First-principles data

Within r2SCAN, the (301) facet of Ti2ReB2 (P4/mbm, no. 127) is found to have a WF of 4.10 eV.
Within r2SCAN, the (100) surface of MoRhP (Pnma) is found to have a WF of 4.84 eV.
The (001) surface of La5Ag3 (I4/mcm) was studied in r2SCAN, where its WF equals 3.23 eV.
The (11-22) facet of V3C (P6322, no. 182) was studied in r2SCAN, where its WF equals 4.14 eV.